Pb2VTiS8 in #164, same cell size and shape as TiVSn2S8 by r2SCAN+D3(BJ) → density of states within about 0.4 eV of the Fermi level 0.316 states/eV per atom, spin polarisation near the Fermi level 56.48 %, largest spin moment on one atom 1.295 μB
Cu2C3S3 in P-1 by PBEsol → density of states within about 0.4 eV of the Fermi level 0.221 states/eV per atom
OsP in #62 by r²SCAN → density of states within about 0.4 eV of the Fermi level 0.594 states/eV per atom
V4Pd4AgAu3 in C2, -0.5% biaxial strain in the (001) plane by PBEsol (remark: doubtful) → density of states within about 0.4 eV of the Fermi level 0.791 states/eV per atom, largest spin moment on one atom 0.631 μB, energy relative to the unstrained cell 0.610 meV/atom, mean in-plane stress, positive in tension -1.247 GPa
In6O in #166 by r²SCAN → density of states within about 0.4 eV of the Fermi level 0.298 states/eV per atom
B1-MoN in #225 by PBEsol → density of states within about 0.4 eV of the Fermi level 0.817 states/eV per atom
Pd3TaTeSe7 in Pm by mBEEF → density of states within about 0.4 eV of the Fermi level 0.364 states/eV per atom
AlCo2Mo in #225, up-up-down-down antiferromagnetic order by WC → density of states within about 0.4 eV of the Fermi level 1.069 states/eV per atom, largest spin moment on one atom 0.940 μB, energy relative to the parallel start 35.90 meV per Co atom
Zr3Ta5N6 in C2/m, on the lattice of Ta5Nb3N6 by AM05 → density of states within about 0.4 eV of the Fermi level 0.418 states/eV per atom
ordered In2Se0.5S0.5 in #166, pressure: 1 GPa by HSE06 → density of states within about 0.4 eV of the Fermi level 0.301 states/eV per atom
ordered Hf2.5Zr0.5Se4 in #1, +1% strain applied along the [001] axis by WC → density of states within about 0.4 eV of the Fermi level 0.515 states/eV per atom
Hg3Ti9CN2 in #164 by HSE06 → density of states within about 0.4 eV of the Fermi level 0.565 states/eV per atom
PdSiTe in #29, +2% (100) biaxial strain by PBEsol (remark: doubtful: the average over energy may be far from the value at the Fermi level itself, and can even change the other way) → density of states within about 0.4 eV of the Fermi level 0.218 states/eV per atom
Pt3CoNb4Ge4 in #6 by vdW-DF → density of states within about 0.4 eV of the Fermi level 0.621 states/eV per atom
E-phase NiTiSi, shear strain of +2.4% between the [010] and [001] directions by r²SCAN → density of states within about 0.4 eV of the Fermi level 0.478 states/eV per atom, energy relative to the unstrained cell 2.918 meV/atom, shear stress 3.003 GPa
C8H6N2O2Te4 in #2, -1% (010) biaxial strain by HSE06+D3(BJ) → density of states within about 0.4 eV of the Fermi level 0.056 states/eV per atom, energy relative to the unstrained cell 0.085 meV/atom, mean in-plane stress, positive in tension -0.223 GPa
Fe2Si in #164, spin-unpolarized by OFR2 → density of states within about 0.4 eV of the Fermi level 1.357 states/eV per atom
Cu2La3O7 in #139 by PBEsol → density of states within about 0.4 eV of the Fermi level 0.199 states/eV per atom, shear modulus (Hill average) 74.02 GPa, Young's modulus (Hill average) 194.5 GPa, elastic constant C11 292.8 GPa, elastic constant C12 102.8 GPa, elastic constant C13 125.7 GPa
NbTaCr2C4 in #74, Imma site ordering, fraction of unlike pairs = 62% by HISS (remark: not the ground state) → density of states within about 0.4 eV of the Fermi level 0.138 states/eV per atom, spin polarisation near the Fermi level 20.53 %, largest spin moment on one atom 2.633 μB
Ni3Pt4Co3Mn2 in #10 by MGGAC → density of states within about 0.4 eV of the Fermi level 0.687 states/eV per atom, spin polarisation near the Fermi level -49.88 %, largest spin moment on one atom 3.770 μB
Pd3Mn2 in #139, up-up-down spin configuration by MS-B86bl → density of states within about 0.4 eV of the Fermi level 0.434 states/eV per atom, spin polarisation near the Fermi level -3.42 %, largest spin moment on one atom 4.056 μB, energy relative to the parallel start -56.03 meV per Mn atom; vs observed: Pd3Mn2 (phase not stated): ordered moment = 4.1 μB (for Mn, neutron diffraction)
CdHf4C3 in #194 by r²SCAN → density of states within about 0.4 eV of the Fermi level 0.248 states/eV per atom
TaZrHfTiSe8 in #8, pressure: 2 GPa by optB88-vdW → density of states within about 0.4 eV of the Fermi level 0.369 states/eV per atom
MnO4 in #10, antiferromagnetic order between adjacent (010) planes by rev-vdW-DF2 → density of states within about 0.4 eV of the Fermi level 0.633 states/eV per atom, largest spin moment on one atom 1.304 μB, energy relative to the ferromagnetic start 3.58 meV per Mn atom